First-principles data

Compound; Case; Method; Remark; Weakest principal silicon-29 hyperfine coupling [MHz]; Intermediate-magnitude principal value of the ²⁹Si hyperfine tensor [MHz]; Largest-magnitude principal value of the ²⁹Si hyperfine tensor [MHz]
Si; Se-Al pair (Se_{Si}–Al_{Si}), charge 0, spin 1/2, about C3v symmetry, nucleus: Si with 3 Si at 2.34 Å and 1 Se at 2.50 Å, with the most spin, mean of 3 alike; hybrid DFT (HSE06); "probably depends on the cell's size; the isotropic part lacks core polarization"; -16.5; -16.7; -55.1
4H-SiC; Cl-B pair (Cl_{C}–B_{Si}), 4H polytype, charge -1, spin 1/2, on the hexagonal site of C and the quasi-cubic site of Si, about C1 symmetry, nucleus: Si with 4 C at 1.88 to 1.90 Å, 2.67 Å from the atom with the most spin; hybrid DFT (HSE06); the isotropic part lacks core polarization; -8.33; -8.52; -13.3